Simulation summary

r2SCAN+U gives Sr18Co12O35 (P1) an effective hole mass parallel to a of 0.69 m_e. r2SCAN+rVV10 gives RbAuThS3 (Cmcm) an effective hole mass parallel to a of 0.56 m_e and a hole eff. mass (c direction) of 1.9 m_e. r2SCAN+rVV10 gives CuSe6Cl2 (P-1) a hole effective mass at 2° from the a axis of 2.5 m_e, a hole effective mass at 14° from the c axis of 4.4 m_e and a hole effective mass at 14° from the normal to the ac plane of 6.1 m_e. r²SCAN predicts that Nd4N2Se3 (C2/c) has a hole effective mass along b of 0.85 m_e, a hole eff. mass (22° from [101]) of 1.0 m_e and a hole eff. mass (15° from [10−1]) of 2.1 m_e. r²SCAN gives Na5PS4Cl2 (Amm2) a hole effective mass along b of 0.78 m_e, a hole eff. mass (c direction) of 2.7 m_e and an effective hole mass parallel to a of 31 m_e. r2SCAN+rVV10 gives AgGeH2F8 (P-1) a hole effective mass at 4° from the c axis of 5.2 m_e and a hole effective mass at 8° from the a axis of 21 m_e. r2SCAN+rVV10 gives Na2MnThSe4 (P2/m) a hole effective mass along b of 0.64 m_e, a [101] hole mass of 0.83 m_e and a hole eff. mass (3° from [10−1]) of 24 m_e. r²SCAN predicts that K2UO2S2 (C2/m) has a hole effective mass at 4° from the c axis of 2.8 m_e, a hole effective mass along b of 7.0 m_e and a hole effective mass m_h* at 4° from the (100) normal of 13 m_e.